Calculated properties

Task: estimate the r²SCAN+rVV10 result for a Pt(111)/Cr₃C(001) stack.
Answer: work of separation per unit area 5.75 J/m2, minimum interfacial distance 2.36 Å and contact potential difference V_CPD 1.39 eV

Task: estimate the r2SCAN result for MgCd2ZnTe4 in I-4.
Answer: mean atomic volume 33.1 A^3/atom

Task: estimate the r2SCAN result for hexagonal ScFeGe in No. 189.
Answer: bulk modulus B 111 GPa

Q: What does r²SCAN+rVV10 give for La(111) on ZrC(110) (rock salt structure)?
A: The vertical distance across the interface is 2.30 Å.

Task: estimate the r2SCAN result for WSi2 on InP(001).
Answer: areal energy density of the interface 1.66 J/m2

Q: What does r²SCAN+rVV10 with HSE06 band edges give for ZnTiO₃(101̄4) covered by Cr(110) (remark: this method failed a lab check: a barrier's change between two metals on one substrate)?
A: The Schottky barrier height for electrons is 0.727 eV and the Schottky barrier height for holes is 4.03 eV.

Task: estimate the r²SCAN+rVV10 result for Pnma SrCO3(101) on Pnna GeAsSe(001).
Answer: work of separation per unit area 0.248 J/m2, minimum interfacial distance 3.04 Å and interface dipole (ID) -0.179 eV

Task: estimate the HSE06 with spin–orbit coupling result for the junction between InP and InP₀.₅₆₂₅As₀.₄₃₇₅, coherently strained to (001)-oriented InP.
Answer: conduction band discontinuity ΔEc (positive if higher in InP0.5625As0.4375) -0.199 eV, valence band discontinuity ΔEv (positive if higher in InP) -0.289 eV, theoretical energy gap of InP 1.38 eV and theoretical energy gap of InP0.5625As0.4375 0.896 eV

Q: What does r²SCAN+rVV10 give for a ScAl₃(100)/HgF₂(110) stack, coincidence cell 3?
A: The minimum interfacial distance is 1.76 Å and the interface dipole (ID) is -1.70 eV.

Task: estimate the r²SCAN+rVV10 result for a CaO₂(001)/WSe₂(0001) stack.
Answer: work of separation per unit area 0.359 J/m2, minimum interfacial distance 2.96 Å and interface dipole (ID) -0.183 eV

Q: What does r²SCAN+rVV10 give for the HfO₂(210) (polar orthorhombic hafnia structure)–Mo(110) interface (remark: this method failed a lab check: a work of adhesion's change between two substrates)?
A: The interface separation energy is 1.78 J/m2, the work of adhesion (limited to the metal's work of cohesion) is 1.78 J/m2 and the angle of contact is 118 °.

Task: estimate the r2SCAN result for a film of IrNi on a-ZrO₂ (remark: a learned potential made the glass).
Answer: Φm of the separated electrode 4.72 eV and W_sep (unrelaxed) 2.14 J/m2